{"compound": "germanium", "system": "point defect Ag_Ge, at the measured lattice, charge -2, spin 1/2, about Cs symmetry, nucleus: Ge with 4 Ge at 2.45 to 2.46 Å, 6.09 Å from the atom with the most spin, mean of 2 alike", "method": "PBEsol on HSE06 geometries", "remark": "probably depends on the cell's size; sensitive to the k-mesh; the isotropic part lacks core polarization", "⁷³Ge isotropic HF parameter a [MHz]": -10.9, "⁷³Ge anisotropic hf coupling A_aniso (A∥ = A_iso + 2A_aniso) [MHz]": -1.67}